First-principles data

SrAu₅ in P6/mmm, substitutional cesium on the strontium site (Cs_Sr), doped with 16.7% cesium by r2SCAN => electronic density of states near the Fermi level (within about 0.4 eV) 0.320 states/eV per atom
CaZn₅ in P6/mmm, substitutional aluminum on the zinc site (Al_Zn) (6-fold site), doped with 10% aluminum by PBE (remark: doubtful) => electronic density of states near the Fermi level (within about 0.4 eV) 0.345 states/eV per atom
V6OsGe in Pm-3, Ga substituting for Ge, 1 in 4 by PBE => electronic density of states near the Fermi level (within about 0.4 eV) 0.900 states/eV per atom
HfZrS₃Te in P3m1, neutral sulfur-site vacancy (V_S) (site 2 of 3), 24-atom supercell by r2SCAN+rVV10 => electronic density of states near the Fermi level (within about 0.4 eV) 0.315 states/eV per atom